1. (110) ordered Mg<sub>0.2</sub>Cd<sub>0.8</sub>O surface [I-4]: r²SCAN surface energy 1.24 J/m²
2. hexagonal GeSb2Te4 [R-3m], (0001) surface: r²SCAN+D4 surface energy 0.13 J/m²
3. (01-1) In<sub>8</sub>W(PF<sub>6</sub>)<sub>7</sub>F<sub>6</sub> surface [P-1]: r²SCAN surface energy 0.07 J/m²
4. (001) Pt<sub>2</sub>Bi<sub>3</sub>Sb surface [P2<sub>1</sub>]: r²SCAN surface energy 0.65 J/m²
5. (01-15) CePa<sub>2</sub>O<sub>7</sub> surface [R-3m]: r²SCAN surface energy 1.00 J/m²
6. (001) NaBi<sub>3</sub>O<sub>4</sub>I<sub>2</sub> surface [Amm2]: r²SCAN (remark: may be polar) surface energy 0.34 J/m²
7. Cs2BaNb2O7 [Fmm2], (100) surface: r²SCAN surface energy 0.09 J/m²
8. (01-15) MgHf<sub>3</sub>N<sub>4</sub> surface [R-3m]: r²SCAN surface energy 1.82 J/m²
9. (10-10) La<sub>3</sub>IrCd<sub>3</sub> surface [R-3]: r²SCAN surface energy 0.80 J/m²
10. HfMoN2 [Pnma], (112) surface: r²SCAN surface energy 2.01 J/m²
11. NbPd6Cd [P4/mmm], (113) surface: r²SCAN surface energy 1.70 J/m²
12. (100) Cu<sub>9</sub>Al<sub>27</sub>BiAs<sub>17</sub>Se<sub>18</sub> surface [Pmm2]: r²SCAN (remark: may be polar) surface energy 0.68 J/m²
13. (100) Fe<sub>3</sub>Co surface [P4/mmm]: RPBE surface energy 2.17 J/m²
14. (22-1) Hg<sub>2</sub>InBi<sub>5</sub> surface [Cm]: r²SCAN+rVV10 (remark: perhaps lowered by a distortion) surface energy 0.44 J/m²
15. (210) half-Heusler ZrRhSb surface: r²SCAN (remark: may be polar) surface energy 1.87 J/m²
16. (11-22) ZnS surface [P6<sub>3</sub>mc]: r²SCAN surface energy 0.64 J/m²
17. ErAgTe2 [P3m1], (0001) surface: r²SCAN (remark: may be polar) surface energy 0.33 J/m²
18. Sc4NiGe8 [Pmm2], (112) surface, no spin: r²SCAN surface energy 1.08 J/m²
19. BaBi2O6 [P-31m], (2-1-12) surface: r²SCAN (remark: may be polar) surface energy 0.86 J/m²
20. (010) SrAg<sub>2</sub>GeS<sub>4</sub> surface [I222]: r²SCAN surface energy 0.30 J/m²
21. FeCo4Ga [P3m1], (01-11) surface: r²SCAN surface energy 2.34 J/m²
22. (110) inverse trirutile Cr<sub>2</sub>TeO<sub>6</sub> surface: r²SCAN+U surface energy 1.35 J/m²
23. (1-10) Lu<sub>17</sub>Al<sub>6</sub>WO<sub>36</sub> surface [P1]: r²SCAN surface energy 1.47 J/m²
24. (121) TiRhGe surface [Ima2]: r²SCAN surface energy 1.87 J/m²
25. (201) Sr<sub>8</sub>Ga<sub>7</sub> surface [P2<sub>1</sub>3]: r²SCAN surface energy 0.65 J/m²
26. (010) BaGaBi<sub>2</sub> surface [C2/c]: r²SCAN+rVV10 surface energy 0.38 J/m²
27. (10-14) Hf<sub>2</sub>Zr<sub>3</sub>N<sub>4</sub> surface [P-3m1]: r²SCAN surface energy 1.80 J/m²
28. (001) FeAl surface [P4/mmm]: r²SCAN surface energy 2.54 J/m²
29. V2O3 [C2/c], (100) surface: r²SCAN+U surface energy 1.33 J/m²
30. (20-1) Y<sub>5</sub>Si<sub>4</sub> surface [P2<sub>1</sub>/c]: r²SCAN surface energy 1.26 J/m²
31. (211) Ce<sub>4</sub>Rh<sub>12</sub>Si surface [Im-3m]: r²SCAN surface energy 1.78 J/m²
32. Zr4GaC2 [Cmcm], (023) surface: GGA-PBEsol surface energy 2.04 J/m²